First-principles data

Compound  Space group  System  Theory  Remark  Result
ordered Sn0.125Ge0.6875Si0.1875  No. 6  indium dopant on a germanium site (site 7 of 11), 1 out of 22  HSE06 hybrid DFT  -  calculated gap between filled and empty levels 0.000 eV
Mg3Sc2SiO8  Cm  Cu substituting for Mg (site 1 of 3), 1 in 6  r2SCAN meta-GGA  -  calculated gap between filled and empty levels 1.086 eV
Zn4Cd2Be6Te11Br  No. 8  middle pair  HSE06 hybrid DFT  -  calculated gap between filled and empty levels 1.524 eV
InGa2N2As  P3m1  -  r2SCAN+D4  -  calculated gap between filled and empty levels 0.000 eV
Al5Ga2SiP2Sb6  No. 8  pair in the close arrangement  DFT-LDA  -  calculated gap between filled and empty levels 0.193 eV
SnGe4Si7  No. 156  -  DFT-LDA  -  calculated gap between filled and empty levels 0.000 eV
ZnTe  No. 216  vanadium dopant on a zinc site, 6.25% V substitution  revM06  -  calculated gap between filled and empty levels 1.849 eV; net spin moment of the cell 3 μB; largest spin moment on one atom 2.727 μB
In6NP5  No. 25  neutral nitrogen self-interstitial, calculated in a cell of 24 atoms  DFT-LDA  doubtful: the moment doesn't fit the electron count, so bands are partly filled on this k-mesh  calculated gap between filled and empty levels 0.000 eV